Relaxed structures from a DFT study of Ni on Ga's site at the perfect basal screw dislocation in GaN (P63mc)

They can include metastable forms and reference structures, such as a clean host or a free molecule. Learned potentials proposed many of the starting structures, and made any amorphous part.

The defect in the perfect supercell (Ga287N288Ni, charge +1, net moment 2 μB), relaxed in r2SCAN:
576
Lattice="16.5425 -15.5511 0 16.5425 15.5511 0 0 0 12.7345" pbc="T T T"
Ga 14.704 -12.962 -0.001
N 14.705 -11.012 -0.001
N 20.218 -11.018 0
Ga 12.866 -10.372 -0.001
Ga 18.38 -10.375 -0.001
N 12.867 -8.42 0
N 18.381 -8.423 0
N 23.894 -8.42 0
Ga 9.191 -7.781 0
Ga 14.705 -7.781 0
Ga 20.218 -7.781 0
N 9.19 -5.828 0
N 14.705 -5.829 0
N 20.218 -5.829 0
N 25.733 -5.828 0
Ga 7.352 -5.19 0
Ga 12.867 -5.189 0
Ga 18.381 -5.189 -0.001
Ga 23.894 -5.189 -0.001
N 7.35 -3.236 0.001
N 12.866 -3.236 0
N 18.381 -3.236 0
N 23.895 -3.236 0
N 29.41 -3.237 -0.001
Ga 3.67 -2.602 0.003
Ga 9.19 -2.598 0.001
Ga 14.704 -2.597 0
Ga 20.219 -2.597 0
Ga 25.733 -2.598 0
N 3.664 -0.645 0.005
N 9.186 -0.645 0.001
N 14.703 -0.644 0
N 20.219 -0.644 0
N 25.734 -0.645 -0.001
Ni 1.838 -0.011 -0.001
Ga 7.349 -0.005 0.001
Ga 12.865 -0.006 0
Ga 18.381 -0.006 -0.001
Ga 23.895 -0.006 -0.001
N 7.351 1.947 0.001
N 12.865 1.947 0
N 18.381 1.948 0
N 23.896 1.947 0
N 29.41 1.947 -0.001
Ga 3.676 2.579 0.002
Ga 9.19 2.587 0.001
Ga 14.704 2.586 0
Ga 20.219 2.586 0
Ga 25.733 2.586 0
N 9.189 4.539 0
N 14.704 4.539 0
N 20.219 4.539 0
N 25.733 4.539 -0.001
Ga 7.352 5.179 0
Ga 12.866 5.178 0
Ga 18.38 5.176 0
Ga 23.895 5.178 -0.001
N 12.866 7.131 0
N 18.381 7.13 0
N 23.895 7.131 0
Ga 9.19 7.77 0
Ga 14.704 7.769 0
Ga 20.219 7.766 0
N 14.705 9.723 0
N 20.219 9.72 0
Ga 12.866 10.361 -0.001
Ga 18.38 10.352 -0.001
N 18.38 12.305 0
Ga 14.704 12.952 -0.001
N 15.623 -13.604 1.59
Ga 17.463 -12.972 1.593
N 11.948 -11.012 1.591
N 17.463 -11.018 1.591
Ga 15.624 -10.374 1.591
Ga 21.137 -10.373 1.592
N 10.11 -8.42 1.592
N 15.624 -8.422 1.591
N 21.137 -8.421 1.591
Ga 11.948 -7.781 1.592
Ga 17.462 -7.781 1.592
Ga 22.976 -7.781 1.592
N 6.433 -5.828 1.592
N 11.947 -5.828 1.592
N 17.462 -5.829 1.591
N 22.976 -5.828 1.592
Ga 10.109 -5.19 1.592
Ga 15.624 -5.189 1.591
Ga 21.137 -5.189 1.591
Ga 26.652 -5.19 1.591
N 4.593 -3.237 1.592
N 10.108 -3.236 1.592
N 15.623 -3.236 1.592
N 21.138 -3.236 1.592
N 26.653 -3.236 1.591
Ga 6.432 -2.599 1.593
Ga 11.947 -2.598 1.592
Ga 17.462 -2.597 1.592
Ga 22.976 -2.597 1.592
Ga 28.49 -2.598 1.591
N 0.929 -0.645 1.584
N 6.427 -0.644 1.591
N 11.945 -0.645 1.592
N 17.461 -0.644 1.592
N 22.977 -0.644 1.591
N 28.492 -0.645 1.59
Ga 4.588 -0.001 1.597
Ga 10.108 -0.006 1.592
Ga 15.623 -0.006 1.591
Ga 21.138 -0.006 1.591
Ga 26.652 -0.006 1.59
Ga 32.169 -0.001 1.579
N 4.595 1.948 1.594
N 10.108 1.947 1.592
N 15.623 1.948 1.592
N 21.138 1.947 1.592
N 26.653 1.947 1.591
Ga 6.434 2.588 1.593
Ga 11.947 2.586 1.592
Ga 17.461 2.586 1.592
Ga 22.976 2.586 1.592
Ga 28.49 2.587 1.591
N 6.432 4.539 1.592
N 11.947 4.539 1.592
N 17.461 4.539 1.592
N 22.976 4.539 1.591
Ga 10.109 5.178 1.592
Ga 15.623 5.177 1.591
Ga 21.138 5.177 1.592
Ga 26.652 5.178 1.591
N 10.109 7.131 1.592
N 15.623 7.131 1.592
N 21.138 7.13 1.592
Ga 11.947 7.769 1.592
Ga 17.461 7.766 1.593
Ga 22.976 7.769 1.592
N 11.948 9.723 1.591
N 17.461 9.721 1.592
Ga 15.624 10.36 1.591
Ga 21.137 10.359 1.592
N 15.627 12.316 1.59
Ga 17.466 12.949 1.587
N 18.382 -13.604 3.185
Ga 14.705 -12.964 3.184
N 14.705 -11.012 3.183
N 20.219 -11.012 3.184
Ga 12.867 -10.372 3.183
Ga 18.381 -10.373 3.183
N 12.867 -8.42 3.183
N 18.38 -8.421 3.183
N 23.894 -8.42 3.184
Ga 9.191 -7.781 3.184
Ga 14.705 -7.781 3.184
Ga 20.218 -7.781 3.184
N 9.19 -5.828 3.184
N 14.704 -5.828 3.183
N 20.218 -5.829 3.183
N 25.733 -5.828 3.183
Ga 7.352 -5.19 3.184
Ga 12.866 -5.189 3.183
Ga 18.381 -5.189 3.183
Ga 23.895 -5.189 3.183
N 7.351 -3.236 3.184
N 12.866 -3.236 3.184
N 18.381 -3.236 3.184
N 23.896 -3.236 3.183
N 29.412 -3.236 3.182
Ga 3.677 -2.6 3.186
Ga 9.19 -2.598 3.184
Ga 14.704 -2.597 3.184
Ga 20.219 -2.597 3.184
Ga 25.733 -2.598 3.183
N 3.678 -0.646 3.187
N 9.187 -0.645 3.183
N 14.703 -0.644 3.184
N 20.219 -0.644 3.183
N 25.735 -0.645 3.183
N 31.256 -0.644 3.177
Ga 1.846 -0.001 3.18
Ga 7.35 -0.005 3.185
Ga 12.865 -0.006 3.183
Ga 18.38 -0.006 3.183
Ga 23.895 -0.006 3.183
Ga 29.411 -0.005 3.179
N 7.351 1.947 3.185
N 12.865 1.947 3.184
N 18.381 1.948 3.184
N 23.896 1.947 3.183
N 29.411 1.947 3.182
Ga 3.677 2.589 3.186
Ga 9.19 2.587 3.185
Ga 14.704 2.586 3.184
Ga 20.219 2.586 3.184
Ga 25.733 2.586 3.183
N 9.189 4.539 3.184
N 14.704 4.539 3.184
N 20.219 4.539 3.184
N 25.734 4.539 3.183
Ga 7.352 5.179 3.184
Ga 12.866 5.178 3.183
Ga 18.381 5.177 3.184
Ga 23.895 5.178 3.183
N 12.866 7.131 3.184
N 18.381 7.13 3.184
N 23.895 7.131 3.184
Ga 9.19 7.77 3.184
Ga 14.704 7.769 3.184
Ga 20.219 7.768 3.184
N 14.705 9.723 3.183
N 20.219 9.722 3.184
Ga 12.867 10.361 3.183
Ga 18.381 10.359 3.183
N 18.381 12.315 3.183
Ga 14.707 12.952 3.183
N 15.625 -13.604 4.774
Ga 17.462 -12.963 4.776
N 11.948 -11.012 4.774
N 17.462 -11.012 4.775
Ga 15.624 -10.372 4.775
Ga 21.138 -10.371 4.776
N 10.11 -8.42 4.775
N 15.624 -8.42 4.775
N 21.137 -8.42 4.776
Ga 11.948 -7.781 4.776
Ga 17.462 -7.781 4.775
Ga 22.976 -7.78 4.776
N 6.433 -5.828 4.776
N 11.947 -5.828 4.775
N 17.462 -5.828 4.775
N 22.976 -5.828 4.775
Ga 10.109 -5.19 4.775
Ga 15.623 -5.189 4.775
Ga 21.138 -5.189 4.775
Ga 26.652 -5.189 4.775
N 4.595 -3.237 4.777
N 10.108 -3.236 4.776
N 15.623 -3.236 4.776
N 21.138 -3.236 4.775
N 26.654 -3.236 4.775
Ga 6.434 -2.599 4.777
Ga 11.947 -2.598 4.776
Ga 17.461 -2.597 4.776
Ga 22.976 -2.597 4.775
Ga 28.492 -2.598 4.775
N 0.921 -0.645 4.771
N 6.433 -0.645 4.777
N 11.945 -0.645 4.776
N 17.461 -0.644 4.775
N 22.977 -0.644 4.775
N 28.495 -0.645 4.772
Ga 4.597 -0.005 4.778
Ga 10.108 -0.006 4.775
Ga 15.623 -0.006 4.775
Ga 21.138 -0.006 4.775
Ga 26.654 -0.006 4.773
Ga 32.168 -0.005 4.773
N 4.595 1.947 4.777
N 10.108 1.947 4.776
N 15.623 1.948 4.776
N 21.138 1.947 4.775
N 26.654 1.947 4.774
Ga 6.434 2.587 4.777
Ga 11.947 2.586 4.776
Ga 17.461 2.586 4.776
Ga 22.976 2.586 4.775
Ga 28.491 2.587 4.775
N 6.433 4.539 4.776
N 11.947 4.539 4.776
N 17.461 4.539 4.775
N 22.976 4.539 4.775
Ga 10.109 5.178 4.775
Ga 15.623 5.177 4.775
Ga 21.138 5.177 4.775
Ga 26.652 5.178 4.774
N 10.109 7.131 4.776
N 15.623 7.131 4.775
N 21.138 7.131 4.776
Ga 11.947 7.77 4.776
Ga 17.462 7.769 4.776
Ga 22.976 7.769 4.776
N 11.948 9.723 4.775
N 17.462 9.723 4.775
Ga 15.624 10.361 4.775
Ga 21.138 10.36 4.776
N 15.625 12.315 4.774
Ga 17.462 12.952 4.775
N 18.381 -13.604 6.367
Ga 14.705 -12.964 6.367
N 14.705 -11.012 6.366
N 20.218 -11.012 6.367
Ga 12.866 -10.372 6.366
Ga 18.381 -10.371 6.367
N 12.867 -8.42 6.367
N 18.381 -8.42 6.367
N 23.894 -8.42 6.367
Ga 9.191 -7.781 6.367
Ga 14.704 -7.78 6.367
Ga 20.219 -7.78 6.367
N 9.19 -5.828 6.367
N 14.704 -5.828 6.367
N 20.219 -5.828 6.367
N 25.733 -5.828 6.367
Ga 7.352 -5.19 6.367
Ga 12.866 -5.189 6.367
Ga 18.381 -5.189 6.367
Ga 23.895 -5.189 6.367
N 7.351 -3.237 6.369
N 12.865 -3.236 6.368
N 18.381 -3.236 6.367
N 23.896 -3.236 6.367
N 29.41 -3.236 6.367
Ga 3.676 -2.599 6.368
Ga 9.19 -2.598 6.368
Ga 14.704 -2.597 6.368
Ga 20.219 -2.597 6.367
Ga 25.734 -2.598 6.367
N 3.676 -0.645 6.368
N 9.189 -0.645 6.368
N 14.703 -0.644 6.367
N 20.219 -0.644 6.367
N 25.736 -0.644 6.366
N 31.25 -0.645 6.365
Ga 1.84 -0.005 6.366
Ga 7.352 -0.006 6.368
Ga 12.865 -0.006 6.367
Ga 18.381 -0.006 6.367
Ga 23.896 -0.006 6.366
Ga 29.411 -0.005 6.365
N 7.351 1.947 6.368
N 12.865 1.947 6.368
N 18.381 1.948 6.367
N 23.896 1.947 6.367
N 29.41 1.947 6.366
Ga 3.676 2.588 6.368
Ga 9.19 2.587 6.368
Ga 14.704 2.586 6.368
Ga 20.219 2.586 6.367
Ga 25.734 2.586 6.367
N 9.19 4.539 6.367
N 14.704 4.539 6.367
N 20.219 4.539 6.367
N 25.734 4.539 6.367
Ga 7.352 5.179 6.367
Ga 12.866 5.178 6.367
Ga 18.38 5.177 6.367
Ga 23.895 5.178 6.367
N 12.866 7.131 6.367
N 18.381 7.131 6.367
N 23.895 7.131 6.367
Ga 9.19 7.77 6.367
Ga 14.704 7.769 6.367
Ga 20.219 7.769 6.368
N 14.705 9.723 6.367
N 20.218 9.723 6.367
Ga 12.866 10.361 6.367
Ga 18.381 10.361 6.367
N 18.38 12.315 6.367
Ga 14.705 12.953 6.367
N 15.624 -13.604 7.958
Ga 17.461 -12.963 7.957
N 11.948 -11.012 7.958
N 17.462 -11.012 7.958
Ga 15.623 -10.372 7.958
Ga 21.138 -10.371 7.958
N 10.11 -8.42 7.959
N 15.624 -8.42 7.959
N 21.137 -8.42 7.959
Ga 11.948 -7.781 7.959
Ga 17.462 -7.781 7.959
Ga 22.976 -7.78 7.959
N 6.433 -5.828 7.959
N 11.947 -5.828 7.959
N 17.462 -5.828 7.959
N 22.976 -5.828 7.959
Ga 10.109 -5.19 7.959
Ga 15.623 -5.189 7.959
Ga 21.138 -5.189 7.959
Ga 26.652 -5.189 7.958
N 4.594 -3.237 7.96
N 10.108 -3.236 7.96
N 15.623 -3.236 7.959
N 21.138 -3.236 7.959
N 26.653 -3.236 7.959
Ga 6.433 -2.599 7.96
Ga 11.947 -2.598 7.96
Ga 17.461 -2.597 7.959
Ga 22.976 -2.597 7.959
Ga 28.491 -2.598 7.959
N 0.921 -0.644 7.961
N 6.431 -0.645 7.96
N 11.945 -0.644 7.96
N 17.461 -0.644 7.959
N 22.977 -0.644 7.958
N 28.493 -0.645 7.958
Ga 4.595 -0.005 7.958
Ga 10.107 -0.006 7.96
Ga 15.623 -0.006 7.959
Ga 21.138 -0.006 7.958
Ga 26.653 -0.006 7.958
Ga 32.167 -0.005 7.958
N 4.594 1.947 7.96
N 10.108 1.947 7.96
N 15.623 1.948 7.959
N 21.138 1.947 7.959
N 26.653 1.947 7.958
Ga 6.433 2.587 7.96
Ga 11.947 2.586 7.96
Ga 17.461 2.586 7.959
Ga 22.976 2.586 7.959
Ga 28.49 2.587 7.958
N 6.432 4.539 7.959
N 11.946 4.539 7.959
N 17.461 4.539 7.959
N 22.976 4.539 7.959
Ga 10.109 5.178 7.959
Ga 15.623 5.177 7.959
Ga 21.138 5.177 7.958
Ga 26.652 5.178 7.958
N 10.109 7.131 7.959
N 15.623 7.131 7.959
N 21.138 7.131 7.959
Ga 11.947 7.77 7.959
Ga 17.462 7.769 7.959
Ga 22.976 7.769 7.959
N 11.948 9.723 7.959
N 17.462 9.723 7.959
Ga 15.623 10.361 7.958
Ga 21.138 10.36 7.959
N 15.624 12.315 7.959
Ga 17.462 12.953 7.96
N 18.381 -13.603 9.548
Ga 14.704 -12.963 9.549
N 14.705 -11.012 9.55
Ga 12.866 -10.372 9.55
N 25.734 -0.645 9.55
Ga 23.895 -0.006 9.55
N 29.41 1.947 9.55
N 20.218 -11.012 9.551
Ga 18.38 -10.373 9.55
N 12.867 -8.42 9.551
N 18.38 -8.421 9.551
N 23.894 -8.42 9.551
Ga 9.191 -7.781 9.551
Ga 14.705 -7.781 9.551
Ga 20.218 -7.781 9.551
N 9.19 -5.828 9.551
N 14.704 -5.828 9.551
N 20.219 -5.829 9.551
N 25.733 -5.828 9.55
Ga 7.352 -5.19 9.551
Ga 12.866 -5.189 9.551
Ga 18.381 -5.189 9.55
Ga 23.895 -5.189 9.55
N 7.35 -3.236 9.553
N 12.866 -3.236 9.551
N 18.381 -3.236 9.551
N 23.895 -3.236 9.551
N 29.411 -3.236 9.551
Ga 3.676 -2.599 9.551
Ga 9.189 -2.598 9.553
Ga 14.704 -2.597 9.551
Ga 20.219 -2.597 9.551
Ga 25.733 -2.598 9.55
N 3.675 -0.645 9.55
N 9.185 -0.645 9.553
N 14.703 -0.644 9.551
N 20.219 -0.644 9.55
N 31.251 -0.644 9.552
Ga 1.842 -0.001 9.553
Ga 7.348 -0.005 9.552
Ga 12.865 -0.006 9.551
Ga 18.381 -0.006 9.55
Ga 29.41 -0.005 9.55
N 7.35 1.947 9.552
N 12.865 1.947 9.551
N 18.381 1.948 9.551
N 23.896 1.947 9.55
Ga 3.676 2.589 9.551
Ga 9.19 2.587 9.552
Ga 14.704 2.586 9.551
Ga 20.219 2.586 9.551
Ga 25.733 2.586 9.55
N 9.189 4.539 9.551
N 14.704 4.539 9.551
N 20.219 4.539 9.55
N 25.733 4.539 9.55
Ga 7.352 5.179 9.551
Ga 12.866 5.178 9.551
Ga 18.38 5.177 9.55
Ga 23.895 5.178 9.55
N 12.866 7.131 9.551
N 18.381 7.131 9.55
N 23.895 7.131 9.551
Ga 9.19 7.77 9.551
Ga 14.704 7.769 9.551
Ga 20.219 7.768 9.551
N 14.705 9.723 9.55
N 20.218 9.723 9.551
Ga 12.866 10.361 9.55
Ga 18.38 10.36 9.551
N 18.38 12.316 9.553
Ga 14.706 12.953 9.551
N 15.622 -13.603 11.141
Ga 17.461 -12.973 11.142
N 11.948 -11.012 11.142
N 17.462 -11.018 11.143
Ga 15.624 -10.374 11.141
Ga 21.137 -10.374 11.143
N 10.11 -8.42 11.143
N 15.624 -8.421 11.142
N 21.137 -8.422 11.143
Ga 11.948 -7.781 11.143
Ga 17.462 -7.781 11.143
Ga 22.975 -7.781 11.143
N 6.432 -5.828 11.143
N 11.947 -5.828 11.143
N 17.462 -5.829 11.143
N 22.975 -5.828 11.142
Ga 10.109 -5.19 11.143
Ga 15.624 -5.189 11.142
Ga 21.137 -5.189 11.142
Ga 26.651 -5.19 11.142
N 4.592 -3.235 11.145
N 10.108 -3.236 11.143
N 15.623 -3.236 11.143
N 21.138 -3.236 11.143
N 26.653 -3.236 11.142
Ga 6.431 -2.599 11.145
Ga 11.947 -2.598 11.143
Ga 17.462 -2.597 11.143
Ga 22.976 -2.597 11.143
Ga 28.49 -2.598 11.142
N 0.923 -0.643 11.149
N 6.423 -0.644 11.147
N 11.945 -0.645 11.143
N 17.461 -0.644 11.142
N 22.977 -0.644 11.142
N 28.491 -0.645 11.141
Ga 4.583 -0.001 11.14
Ga 10.108 -0.005 11.143
Ga 15.623 -0.006 11.142
Ga 21.138 -0.006 11.142
Ga 26.652 -0.006 11.141
Ga 32.166 -0.001 11.146
N 4.594 1.947 11.142
N 10.108 1.947 11.143
N 15.623 1.947 11.143
N 21.138 1.947 11.142
N 26.653 1.947 11.142
Ga 6.434 2.587 11.144
Ga 11.947 2.586 11.143
Ga 17.461 2.586 11.143
Ga 22.976 2.586 11.143
Ga 28.49 2.587 11.142
N 6.432 4.539 11.143
N 11.946 4.539 11.143
N 17.461 4.539 11.142
N 22.976 4.539 11.142
Ga 10.109 5.178 11.143
Ga 15.623 5.177 11.142
Ga 21.138 5.177 11.142
Ga 26.652 5.178 11.142
N 10.109 7.131 11.143
N 15.623 7.13 11.143
N 21.138 7.131 11.142
Ga 11.947 7.769 11.143
Ga 17.461 7.767 11.142
Ga 22.976 7.769 11.143
N 11.947 9.723 11.142
N 17.461 9.72 11.142
Ga 15.624 10.36 11.142
Ga 21.137 10.36 11.143
N 15.626 12.315 11.143
Ga 17.464 12.952 11.148
N 18.38 -13.617 12.732
N 31.247 -0.645 12.732
Ga 29.407 -0.005 12.732
